Simulation summary

Within HSE06, Zr on C's site in C in Fd-3m (charge -1, spin 1/2, about D2d symmetry, nucleus: C with 4 C at 1.54 to 1.55 Å, 4.37 Å from the atom with the most spin, mean of 8 alike) is found to have a principal ¹³C hyperfine value (smallest in size) of 6.54 MHz, a principal ¹³C hyperfine value (middle in size) of 6.63 MHz, a principal ¹³C hyperfine value (largest in size) of 7.76 MHz and a core-polarization part of the isotropic ¹³C hyperfine coupling of -0.15 MHz.